DFT results

Task: estimate the DFT-PBEsol result for monoclinic Ag₂LuSe₆Sr₂Y [Cm, No. 8].
Answer: hole eff. mass (directional harmonic avg.) 0.291 mₑ, isotropic shear modulus μ (Hill approximation) 27.19 GPa, Hill Young's modulus EH 70.24 GPa, maximum zone-centre vibrational frequency of the computational cell 200.4 cm^-1, mixing energy relative to SrYAgSe₃ and SrLuAgSe₃ in the C2/m structure 0.035 meV/atom and ν_VRH 0.292

Q: What does DFT-HSE06 give for In2Al2NP3 [Amm2]?
A: The calculated bandgap energy is 0.2 eV.

Q: What does SG4 give for AlB2-type B₂V [P6/mmm, No. 191] (remark: without LO-TO splitting)?
A: The highest-frequency Γ mode without LO–TO splitting is 943 cm^-1.

Task: estimate the PET-OMat-S (machine-learned potential) result for rhombohedral LaAuPdIn intermetallic [R3m, No. 160].
Answer: heat of formation -0.7 eV per atom